Calculated properties

Hf₃S₄Se₂, Br_S (site 3 of 4) in a sheet, 1 of 12 replaced; r2SCAN (remark: doubtful); M_tot per cell 0.006 Bohr magnetons; highest spin magnetic moment among all atomic sites 0.001 Bohr magnetons
NaLiNb2O6 (R3), neutral Li vacancy, 40-atom cell; PBE; M_tot per cell 0.971 Bohr magnetons; highest spin magnetic moment among all atomic sites 0.067 Bohr magnetons
RbSn2AsBr2 (P-6m2), S substituting for Br, 1 in 8; PBEsol (remark: doubtful: the moment doesn't fit the electron count, so bands are partly filled on this k-mesh); M_tot per cell 0.649 Bohr magnetons; highest spin magnetic moment among all atomic sites 0.046 Bohr magnetons
ordered Mg₀.₂₅Zn₀.₇₅O (#156), N_O (site 4 of 4), 1 of 16 replaced; PBEsol (remark: doubtful: the moment doesn't fit the electron count, so bands are partly filled on this k-mesh); M_tot per cell 0.750 Bohr magnetons; highest spin magnetic moment among all atomic sites 0.271 Bohr magnetons
K₂TaNbO₆ (#5), N_O (site 1 of 5), 1 of 18 replaced; WC; M_tot per cell 1 Bohr magnetons; highest spin magnetic moment among all atomic sites 0.681 Bohr magnetons
RbLaS₂ (#166), V_S[0], -2% biaxial strain in the (0001) plane, 28-atom supercell; PBE+D4 (remark: doubtful: the moment doesn't fit the electron count, so bands are partly filled on this k-mesh); M_tot per cell 0.750 Bohr magnetons; highest spin magnetic moment among all atomic sites 0.173 Bohr magnetons
tetragonal PdO (#131), Oᵢ[0], 32-atom supercell; PBE (remark: doubtful: the moment doesn't fit the electron count, so bands are partly filled on this k-mesh); M_tot per cell 0.626 Bohr magnetons; highest spin magnetic moment among all atomic sites 0.103 Bohr magnetons
ordered Ge₁.₅Si₁.₅N₄ (#174), V_N[0] (next to 3 Ge), 28-atom supercell; PBE; M_tot per cell 1 Bohr magnetons; highest spin magnetic moment among all atomic sites 0.082 Bohr magnetons
HfSi3O8 (P2), neutral Si vacancy (site 3 of 3), 24-atom cell; vdW-DF-cx; M_tot per cell 4 Bohr magnetons; highest spin magnetic moment among all atomic sites 0.521 Bohr magnetons
BN, S_N in a sheet, 1 of 16 replaced; PBEsol; M_tot per cell 1 Bohr magnetons; highest spin magnetic moment among all atomic sites 0.044 Bohr magnetons
c-In₂O₃, Zn_In (site 2 of 2), 1 of 16 replaced; LDA; M_tot per cell 1 Bohr magnetons; highest spin magnetic moment among all atomic sites 0.107 Bohr magnetons
cubic SrTiO₃, V_Ti[0], 40-atom supercell; PBE (remark: doubtful: the moment doesn't fit the electron count, so bands are partly filled on this k-mesh); M_tot per cell 3.332 Bohr magnetons; highest spin magnetic moment among all atomic sites 0.351 Bohr magnetons